First-principles data

Crystal	System	Functional	Remark	Core-level Ir 4f7/2 binding energy (from the Fermi level, calibrated to one measured line) [eV]	Core-level Ir 4f7/2 binding-energy shift (relative to the substrate's own line) [eV]	Initial-state part of the Ir 4f7/2 shift (relative to the substrate's own line) [eV]	Final-state (screening) part of the Ir 4f7/2 shift (relative to the substrate's own line) [eV]
Ir(111), with a quarter layer of O in fcc hollows (2×2)	surface Ir atom (bonded to 9 Ir, and to F of the adsorbate; 1.2 Å below the adsorbate-free surface's top heavy atom) beside reacted CF (split into CO (with O from the slab, on Ir) and F (on Ir)), coverage 0.98 per nm²	r2SCAN ΔSCF on r2SCAN+rVV10 geometries	its lab check passed, but had no case like this; other products may be lower	61.03	0.22	0.20	0.02